Simulation summary

## fluorinated wurtzite ZnO(10-10), with 11.9 F per nm², Cl atom (in Cl3Hf; bonded to Hf, and to 2 Zn of the surface) of reacted HfCl4 (split into Cl3Hf (on F, O and Zn) and Cl (on Zn)), areal coverage of 0.75 per square nanometer
r2SCAN ΔSCF on r2SCAN+rVV10 geometries results
remark: its lab check passed, but had no case like this; the surface is metastable, as it has a lower form; other products may be lower
BE(Cl 2p3/2) relative to E_vac of the surface prior to adsorption (single-line experimental calibration): 206.02 eV

## wz-GaN with a cation-site In concentration of 8.33%, zero external stress, random alloy modelled by one Ga44In4N48 SQS
r2SCAN+rVV10 results
average effective coordination number of Ga: 4.0
average bond length of Ga: 1.948 Å
average effective coordination number of In: 4.0
average bond length of In: 2.113 Å
average effective coordination number of N: 3.9
average bond length of N: 1.957 Å

## gas-phase reaction BF2(OH) → BF(OH) + F
ωB97M(2)//PBE0-D3(BJ) results
remark: not checked against measurements
BDE at 298 K: 700.9 kJ/mol

## wurtzite gallium nitride [P6_3mc], B_Ga-V_Ga associate, spin magnetic moments of 2 and 3 μB in charge states +1 and 0, respectively
DFT-r2SCAN results
remark: the same atoms are lower as another defect; may be a broken-symmetry spin state; the spin is unsure; such energies were too low in their lab check
vertical optical emission energy, conduction band to defect, charge +1 before capture: 1.94 eV
vertical photoionisation energy for hole release from charge state +1: 0.43 eV

## CH2CHCCH* → CHCHCCH* + H* step on the Si-terminated IrSi(011) slab (axes b < a < c)
harmonic transition-state theory on RPBE//rev-vdW-DF2 results
log10 kf(200 °C) in s⁻¹: 6.0
log10 kf(300 °C) in s⁻¹: 7.2
log10 kf(400 °C) in s⁻¹: 8.1
log10 of the reverse reaction rate per site in s⁻¹ at unit coverages and 300 °C: 7.2
log10 of the reactive sticking coefficient at 300 °C: 0.0

## clean AlN(0001)-(2×2) surface with Al adatoms, reaction Al(CH3)3(g) → Al(CH3)2* + CH3* (dissociative adsorption; Al(CH3)2 goes to the Al rest atom and CH3 to the Al adatom) at an adatom and the nearest rest atom (bare Al and bare Al), computational cell spanning 1.00 nm^2
r2SCAN+rVV10 results
change in the cell's outward dipole (with the products adsorbed, from the surface before the step): -0.06 e Å

## the fcc Cu(111) / 7 atomic planes of Ti-terminated rock-salt TiN(111) / fcc Cu(111) junction, listed from the bottom up, matched at 13:9:13 surface cells, strained by up to 1%, each crystal's close-packed rows turned from the last one's by 14° then 14°, the two leads aligned
DFT-r2SCAN results
remark: an idealized interface
interlayer spacing between the TiN and the upper Cu: 2.23 Å
minimum N-Cu distance at the interface between the TiN and the upper Cu: 3.34 Å
minimum Ti-Cu distance at the interface between the TiN and the upper Cu: 2.44 Å

## amorphous 4:2:3 indium-gallium-zinc oxide, O atom (neighbours Ga at 1.92 Å (which has 4 O), Zn at 1.94 Å (4 O), Ga at 1.98 Å (5 O), In at 2.63 Å (5 O); 3.35 Å from the defect) at an O vacancy (charge 0; the missing O was bonded to 2 In and 1 Ga; nearest metals Ga at 1.4 Å, In at 1.8 Å, In at 2.3 Å, Zn at 2.7 Å and Zn at 3.4 Å)
LAK on r2SCAN geometries results
remark: such values missed their lab check; a learned potential made the glass; the sign means little, as η is near 1
nuclear quadrupole coupling constant C_Q of ¹⁷O: -2.67 MHz
quadrupolar asymmetry: 0.89